Calculations on FeBa<sub>2</sub>SbO<sub>6</sub> in P3m1, #156 with DFT (r2SCAN) yield a maximum on-site magnetic moment of 3.85 Bohr magnetons, a μ_0M_s of 0.00 T and a FM stabilisation energy against the most favourable competing order of -34 meV per magnetic atom.
With DFT (r2SCAN), we obtain for ZnNaAs in P4/nmm, #129 a V/N of 20.2 Å³/atom.
With hybrid DFT (HSE06), we obtain for VTaH<sub>2</sub>Se<sub>4</sub> in P-6m2, #187 a calculated bandgap energy of 1.58 eV.
Calculations on La2MgCoO6 in R-3 with r²SCAN+U yield a calculated density of 6.62 g/cm3 and a ΔE vs. competing phases of -25 meV/atom.
Calculations on CdCl2-type NiO<sub>2</sub> with r²SCAN+U yield a calculated minimum direct band gap of 1.92 eV.
With DFT (r2SCAN), we obtain for Rh<sub>8</sub>B in Cmcm, #63 a ΔE<sub>f</sub> of -0.07 eV/atom.
With r²SCAN+rVV10, we obtain for RbCuBr3 in Pm-3m a V/N of 26.6 Å³/atom.
Calculations on CeNH in R-3m, #166 with derived from r²SCAN and from the RPA on formation and cohesion (on PBE's orbitals) yield a RPA correction to E<sub>form</sub> of 0.12 eV/atom.